Simulation summary

## clean m-HfO$_2$($\bar{1}$11), surface Hf atom (bonded to 6 O, and to N of the adsorbate; 0.9 Å below the adsorbate-free surface's top heavy atom) beside reacted SiH2(NHtBu)2 (split into C4H12NSi (on Hf and O) and C4H10N (on Hf)), adsorption density 0.76 nm⁻²
HSE06 ΔSCF on r²SCAN+rVV10 geometries results
remark: its lab check passed, but had no case like this; its calibration, in a metal, may not carry over; other products may be lower; less sure for a transition metal in a compound
Hf 4f7/2 binding energy (referenced to the vacuum level of the adsorbate-free surface, calibrated to one measured line): 21.84 eV